{"compound": "PbGe3", "space_group": "C2/m", "method": "r²SCAN", "electronic density of states near the Fermi level (within about 0.2 eV) [states/eV per atom]": 0.100}
{"compound": "WZrGe2", "space_group": "Immm", "system": "with the lattice vectors of ZrTaGe2", "method": "WC", "electronic density of states near the Fermi level (within about 0.2 eV) [states/eV per atom]": 0.651, "Fermi velocity averaged over the Fermi surface [10⁵ m/s]": 5.141}